crystal; space group; case; theory; remark; result
NbSn; Cmcm; -; optB88-vdW; -; electronic density of states near the Fermi level (within about 0.4 eV) 0.606 states/eV per atom
Mo4AgCuAl10; Pmmm; -; r²SCAN; -; electronic density of states near the Fermi level (within about 0.4 eV) 0.156 states/eV per atom
monoclinic Au4Cu; C2/m; H_i^{0}, 30-atom cell; OFR2; -; electronic density of states near the Fermi level (within about 0.4 eV) 0.278 states/eV per atom
monoclinic MnFe4CoNi2; P2/m; -; vdW-DF2; doubtful; "electronic density of states near the Fermi level (within about 0.4 eV) 1.257 states/eV per atom; spin polarization near the Fermi level 1.55 %; highest spin moment of any atom 2.103 μB"
tetragonal CrIr5; P4/mmm; Ru_Ir (site 2 of 3), 1 in 45; r²SCAN; -; electronic density of states near the Fermi level (within about 0.4 eV) 0.897 states/eV per atom
cubic Ti3NbN4; Pm-3m; Zr_Ti, 1 in 12; optB86b-vdW; -; electronic density of states near the Fermi level (within about 0.4 eV) 0.444 states/eV per atom
tetragonal Sr2Ir3AgSn4; P-4m2; Cu_Ag, 1 in 4; r²SCAN+SOC; -; electronic density of states near the Fermi level (within about 0.4 eV) 0.578 states/eV per atom
tetragonal HfFeNiSi2; I-4m2; Zn_Si, 1 in 10; SG4; -; electronic density of states near the Fermi level (within about 0.4 eV) 0.615 states/eV per atom
Sc2AuAg3; P4mm; In substituting for Au, 1 in 4; HSE12; -; electronic density of states near the Fermi level (within about 0.4 eV) 0.210 states/eV per atom
1T-niobium disulphide; -; Si_S, 1 in 18; r²SCAN; -; electronic density of states near the Fermi level (within about 0.4 eV) 0.487 states/eV per atom
MoSi2-type Ti2Pd; I4/mmm; -; GAM; -; electronic density of states near the Fermi level (within about 0.4 eV) 0.845 states/eV per atom
Zr3FeAl3Si2; P31m; neutral Fe-on-Si antisite, 27-atom cell; LDA; -; electronic density of states near the Fermi level (within about 0.4 eV) 0.505 states/eV per atom